{"formula": "unsupported (001) nanosheet comprising 6 cationic layers of orthorhombic Pca21-Hf₀.₅Zr₀.₅O₂", "case": "polarization parallel to c, Hf and Zr on alternate planes, 1×2 cell, 2 × (OH⁻ added at the polarization's positive face, H⁺ added at its negative face), 1 Mg substituting Hf and 1 O vacancy per 53 Å² cell, dopants in the outermost cation layer at the polarization's positive face", "xc": "one-shot HSE06 on r2SCAN+rVV10 orbitals and geometries", "remark": "not checked against measurements; sensitive to the arrangement of H; the k-mesh can miss a band edge", "IP of the P+ surface [eV]": 7.63, "IP (P⁻ surface) [eV]": 6.32, "Eea (positively polarised face) [eV]": 2.67, "EA (negative polar face) [eV]": 1.37, "computed band-gap energy (counting any surface states) [eV]": 5.0}